| crystal | system | functional | remark | result |
|---|---|---|---|---|
| IGZO (InGaZnO4) | oxygen recoil atom, layered Ga/Zn-ordered phase, axes b < a < c, first shell 3 In and 1 Zn, N = 182, 0 K, initial velocity ~3° off [-100], 30° from the nearest neighbour bond, In atom 1.9 Å along the track at 1.1 Å impact parameter | r²SCAN molecular dynamics | may be off, as a trajectory didn't conserve energy well | maximum PKA displacement at a recoil energy of 15.7 eV 2.98 Å; maximum PKA displacement at a recoil energy of 17.2 eV 3.10 Å |
| non-crystalline In–Ga–Zn oxide with [In]:[Ga]:[Zn] = 3:2:1 | O atom (bonded to 2 In, 1 Ga and 1 Zn at 1.85 to 2.43 Å), quenched sample no. 8, free of defects | HSE06 on r²SCAN geometries | such values missed their lab check; a learned potential made the glass | ¹⁷O quadrupole coupling C_Q (eQV_zz/h) -3.41 MHz |